Simulation summary

When MgCd2ZnS4 [P3m1] (P3m1 order with 10% unlike pairs) is calculated with DFT (PBEsol), the atomic volume is 23 Å^3/atom. We ran MACE-MPA-0 (machine-learned potential) on BaSr2Hf3O9 [P4/mmm] (remark: without LO-TO splitting) and found that its top zone-centre optical mode is 802 1/cm. When ordered InAs0.5P0.5 [P-4m2] is calculated with DFT (PBE), the atomic volume is 28 Å^3/atom. We ran revPBE on Pb2ZrFeO6 [Fm-3m] and found that its electronic density of states near the Fermi level (within about 0.2 eV) is 0.376 states/eV per atom, its degree of spin polarisation around EF is -99.99 % and its largest on-site spin moment is 1.642 Bohr magnetons.